At the GFN1-xTB (tight binding) level, cubic diamond (C) ((110) biaxial strain, ε_∥ = +3%, ε_⊥ = 0) shows an energy relative to the unstrained structure of 41.75 meV/atom and a half-trace of the in-plane stress tensor (compression negative) of 37.66 GPa.
According to PBEsol+D3(BJ), SrZn3Si (#107) has a volume of 18.0 Å^3/atom.
According to r²SCAN+D3(BJ), B1 AgCl has a calculated E_gap of 1.48 eV. Experiment gives it a band gap of 3.2 eV (rock-salt, 300 K, indirect).
At the SOGGA level, NbMoAl6 (#123) shows a near-Fermi-level density of states (DOS, window half-width ≈ 0.2 eV) of 0.494 states/eV per atom.
According to LDA, Nb2N (P63/mmc) has a formation energy of -0.93 eV atom⁻¹. Experiment gives Nb2N (hexagonal, P63/mmc) a formation enthalpy of -255.8 kJ/mol, or -0.8837 eV/atom.
At the PBEsol level, Li2HgSiSe4 (I-4) (remark: without LO-TO splitting) shows a highest optical phonon frequency at Γ of 404 cm⁻¹.
According to LDA, ScInPbI6 (#149) has a harmonic average of the effective mass of holes over crystal directions of 1.303 m0, a polycrystalline shear modulus in the Voigt-Reuss-Hill approximation of 5.53 GPa, a Young's modulus (Voigt–Reuss–Hill average) of 15.21 GPa, an elastic stiffness coefficient c11 of 31.54 GPa and an elastic stiffness coefficient c12 of 21.89 GPa.
At the M11-L level, MgCd2WO6 (#146) shows a calculated E_gap of 3.18 eV.
According to mBEEF, Rb2NbSeI2Br3 (#42) (remark: doubtful) has a harmonic average of the effective mass of holes over crystal directions of 1.387 m0.
At the r²SCAN level, BeCd3Se4 (#215) shows a volume of 25.4 Å^3/atom.
According to HISS, HfGaSi (#74) has a calculated E_gap of 0.00 eV.
At the r²SCAN level, ordered Hg0.4Cd0.6 (#12) (remark: doubtful: it relaxed to a cell whose proportions differ from the given one's by over 8%) shows a volume of 23.0 Å^3/atom.
According to SG4, ordered LaCl1.5I1.5 (#174) has an effective mass of electrons of 1.45 m0.
At the r²SCAN level, Ag3In (Pmm2) (remark: doubtful: the cells may differ in a second way, such as a distortion that only some of them made, so their differences needn't come from the stated change) shows an electron-phonon coupling parameter of 0.316 and a 300 K electron mean free path of 18.38 nm.
At the r²SCAN level, YScGaN3 (P3m1) (+1.5% uniaxial strain along [1-100], other dimensions held) shows a calculated E_gap of 1.19 eV.
At the DD-RSH-CAM+SOC level, LuAu2GaS4 (#82) shows a calculated E_gap of 1.95 eV.
According to r²SCAN, Ti2Se (#194) (using the Zr2Se cell parameters) has a near-Fermi-level density of states (DOS, window half-width ≈ 0.2 eV) of 1.017 states/eV per atom.
At the HSE06 level, ordered Cd0.6Hg0.4Te (#44) shows a calculated E_gap of 0.78 eV.
According to PET-OMat-S (machine-learned potential), ordered Hg0.25Zn0.75Se0.25Te0.25S0.5 (#25) has a polycrystalline shear modulus in the Voigt-Reuss-Hill approximation of 21.73 GPa, a Young's modulus (Voigt–Reuss–Hill average) of 57.23 GPa, a highest phonon frequency at q = 0 for the cell used in the calculation of 287.1 cm⁻¹, an energy relative to the composition-weighted average of HgZn3SeTe3 and HgZn3SeS3 in their Pmm2 forms of 18.49 meV/atom, a Voigt-Reuss-Hill Poisson ratio ν_VRH of 0.317 and a v_L (polycrystal) of 3.804 km s⁻¹.
According to HISS, ZrTiZnN (#10) has a volume of 14.6 Å^3/atom.
According to HSE06, CsNbO3 (#99) has a calculated density of 5.031 g/cc, a mean nearest-neighbour distance of 2.108 angstrom, a length of lattice vector a of 3.811 angstrom, a lattice parameter c of 6.221 angstrom and an avg. NN distance at the Cs site (8 neighbors) of 3.098 angstrom.
At the PBEsol level, Cs2NbOF5 (#107) shows a volume of 21.4 Å^3/atom.
According to PBEsol, NbGaF6 (#149) (+0.8% isotropic strain within the (0001) plane) (remark: without LO-TO splitting) has a highest optical phonon frequency at Γ of 650 cm⁻¹.
According to PBEsol, LiHfPtTl (#216) (remark: without LO-TO splitting) has a highest optical phonon frequency at Γ of 358 cm⁻¹.